First-principles data

PBE+D3 predicts that a (11-20)-oriented surface of trigonal Ga2AlP3 (gallium aluminum phosphide) in No. 156 (3.9 Å thick film) has an electron affinity χ of 3.60 eV.

DFT (r2SCAN) gives a (110)-oriented surface of rock-salt aluminum nitride (15.7 Å thick film) an electron affinity χ of 3.07 eV. When AlN (phase not stated) is measured, the electron affinity is 1.9 eV (clean surface, approximate).